First-principles data

- PdO2F5 [P1]: PBEsol+DMFT largest lasting moment of a d shell in the paramagnet 0.053 μB, largest instantaneous moment of a d shell 1.023 μB, mass enhancement of the quasiparticles 1.004